Crystal & Space group & System & Theory & Remark & Result \\
\hline
As4 Ga4 In1 P1 & R3m, #160 & at 2 GPa & GAM & - & cell volume per atom 24 Å3/atom \\
Ag1 Ir4 Pt2 Ru1 & R$\bar{3}$m, #166 & - & GAM & doubtful: it includes the strain energy of another functional's geometry & formation energy from the elements 0.5 eV/atom \\
Al2 Ge4 La2 Sr1 & P$\bar{1}$, #2 & P-1 order & r2SCAN meta-GGA & - & ρ$_{calc}$ 5.574 g/cm^3; mean nearest-neighbor separation 2.731 Å; lattice parameter a 6.311 Å; b 8.593 Å; cell length c 8.980 Å \\
Ag1 Al3 Cu2 Pt3 & Pmm2, #25 & - & TM & - & calculated VBM–CBM gap 0.0 eV \\
Co1 K2 Pd2 S4 & Fmmm, #69 & spins ferromagnetic & HSE06 hybrid DFT & - & maximum local spin moment 1.062 μB \\
Ge5 Si2 & R3m, #160 & - & GFN1-xTB (tight binding) & - & cell volume per atom 24 Å3/atom \\
Br1 O6 Sr1 Tl1 & P312, #149 & - & DFT (PBEsol) & doubtful & average electronic part of the relative permittivity 4.366; polarization-averaged long-wavelength refractive index 2.090 \\
Al7 As3 Bi2 P2 & R3m, #160 & +0.8% biaxial strain in the (0001) plane & SevenNet-0 (machine-learned potential) & - & strain energy E$_s$ 0.888 meV/atom; average of the two in-plane principal stresses (tension taken as positive) 0.717 GPa \\
Fe3Pd3Pt2 & Pmmm & - & DFT (PBEsol) & - & calculated VBM–CBM gap 0.0 eV \\
Co4 Fe1 Ga2 Mn1 & P4/mmm, #123 & - & DFT (PBEsol) & - & minimum optical phonon frequency ω$_{min}$ at the Γ point (imaginary modes negative) 114.0 1/cm \\
Al4 Hf1 Zr1 & F$\bar{4}$3m, #216 & - & MGGAC & - & reflectivity at 589 nm 57.14 %; refractive index at a wavelength of 589 nm 4.039; optical constant k at λ = 589 nm 3.508; refractive index at a wavelength of 193 nm 1.321; optical constant k at λ = 193 nm 2.421 \\
Ag1 Ca1 Pt4 & F$\bar{4}$3m, #216 & - & HISS & doubtful & density of states N(E) averaged over approximately E$_F$ ± 0.2 eV 0.400 states/eV per atom \\
Ti4PbSiN2 & P-6m2 & - & WC & doubtful: it includes the strain energy of another functional's geometry & formation energy from the elements -1.2 eV/atom \\
Cd1 Mg3 O6 Sn2 & P4mm, #99 & - & r²SCAN+rVV10 & - & cell volume per atom 16 Å3/atom \\
H1 In1 S1 & P$\bar{6}$m2, #187 & - & HSE06 hybrid DFT & - & calculated VBM–CBM gap 0.0 eV \\
Be1 Se2 Te2 Zn3 & Pmm2, #25 & - & PET-MAD-S 1.6 (machine-learned potential) & - & K$_0$ 55 GPa \\